Calculated properties

Task: estimate the BEEF-vdW on rev-vdW-DF2 geometries result for an ordered monolayer of the thiol C6H5F9S (R-SH → RS* + ½ H2, R = 1H,1H,2H,2H-perfluorohexyl) on bare Cu(111) (3.64 molecules per nm², 2 per cell) (remark: this kind of calculation missed its lab check; without the metal adatoms that real thiolates bind; such changes were mostly too negative).
Answer: change in work function on coating 0.44 eV

Q: What does optB88-vdW on rev-vdW-DF2 geometries give for an ordered monolayer of the phosphonic acid C8H19O3P (R-PO(OH)2 → RPO3H* + H*, R = octyl, H* on a surface anion) on bare rutile TiO2(110) (2-molecule cell, 3.49 molecules/nm²) (remark: this kind of calculation missed its lab check; sensitive to the slab's thickness; such changes were mostly too negative; protons moved, so the layer isn't quite the equation's product)?
A: The change in work function on coating (the step in the vacuum level, with no band bending) is -1.47 eV.

Q: What does BEEF-vdW on rev-vdW-DF2 geometries give for an ordered monolayer of the thiol C12H23F3S (R-SH → RS* + H*, R = 12,12,12-trifluorododecyl, H* on a surface anion) on Al2O3(0001) (α phase, clean surface) (1-molecule cell, 2.56 molecules/nm²) (remark: this kind of calculation missed its lab check; such changes were mostly too negative)?
A: The change in work function on coating (the step in the vacuum level, with no band bending) is 1.40 eV.

Q: What does rev-vdW-DF2 give for an ordered monolayer of the alcohol C8H18O (R-OH → RO* + ½ H2, R = octyl) on bare Ru(0001) surface (1-molecule cell, 3.97 molecules/nm²) (remark: this kind of calculation missed its lab check; such changes were mostly too negative)?
A: The change in work function on coating is -1.92 eV.

Task: estimate the BEEF-vdW on rev-vdW-DF2 geometries result for an ordered monolayer of the phosphonic acid C12H24F3O3P (R-PO(OH)2 → RPO3H* + ½ H2, R = 12,12,12-trifluorododecyl) on bare W(110) surface (1-molecule cell, 4.72 molecules/nm²) (remark: this kind of calculation missed its lab check; such changes were mostly too negative).
Answer: change in work function on coating -1.52 eV

Q: What does optB88-vdW on rev-vdW-DF2 geometries give for an ordered monolayer of the carboxylic acid C19H38O2 (R-COOH → RCOO* + H*, R = octadecyl, H* on a surface anion) on clean Cu2O(111) (3-molecule cell, 4.84 molecules/nm²) (remark: this kind of calculation missed its lab check; such changes were mostly too negative; a non-stoichiometric surface may be more stable; not every molecule is bonded to the surface; protons moved, so the layer isn't quite the equation's product; includes a rearrangement of the surface)?
A: The change in work function on coating (the step in the vacuum level, with no band bending) is -1.55 eV.

Task: estimate the rev-vdW-DF2 result for an ordered monolayer of the amine C4H11N (R-NH2 → RNH2*, R = butyl) on bare Mo(110) surface (1-molecule cell, 4.77 molecules/nm²) (remark: this kind of calculation missed its lab check; such changes were mostly too negative).
Answer: change in work function on coating -2.64 eV

Task: estimate the BEEF-vdW on rev-vdW-DF2 geometries result for an ordered monolayer of the phosphonic acid C12H11O3P (R-PO(OH)2 → RPO3H* + H*, R = biphenyl-4-yl, H* on a surface anion) on HfO2(-111) (monoclinic, clean surface) (1-molecule cell, 2.29 molecules/nm²) (remark: this kind of calculation missed its lab check; such changes were mostly too negative).
Answer: change in work function on coating (the step in the vacuum level, with no band bending) -0.93 eV

Task: estimate the rev-vdW-DF2 result for an ordered monolayer of the alkyne C6H10 (R-C≡CH → RCC* + ½ H2, R = butyl) on bare Co(0001) (3.81 molecules per nm², 1 per cell) (remark: this kind of calculation missed its lab check; such changes were mostly too negative).
Answer: change in work function on coating -1.17 eV

Task: estimate the r2SCAN+rVV10 on rev-vdW-DF2 geometries result for an ordered monolayer of the carboxylic acid C9H18O2 (R-COOH → RCOO* + H*, R = octyl, H* on a surface anion) on WO3(001) (monoclinic, clean surface) (1-molecule cell, 1.84 molecules/nm²) (remark: this kind of calculation missed its lab check; such changes were mostly too negative; protons moved, so the layer isn't quite the equation's product).
Answer: change in work function on coating (the step in the vacuum level, with no band bending) -1.31 eV

Q: What does optB88-vdW on rev-vdW-DF2 geometries give for an ordered monolayer of the alkyne C6H10 (R-C≡CH → RCC* + ½ H2, R = butyl) on clean TiN(100) (1-molecule cell, 3.74 molecules/nm²) (remark: this kind of calculation missed its lab check; such changes were mostly too negative; noisy by about 0.05 eV)?
A: The change in work function on coating is 0.48 eV.

Q: What does BEEF-vdW on rev-vdW-DF2 geometries give for an ordered monolayer of the phosphonic acid C10H6F17O3P (R-PO(OH)2 → RPO3H* + ½ H2, R = 1H,1H,2H,2H-perfluorodecyl) on bare Ta(110) surface (1-molecule cell, 3.26 molecules/nm²) (remark: this kind of calculation missed its lab check; such changes were mostly too negative)?
A: The change in work function on coating is -1.74 eV.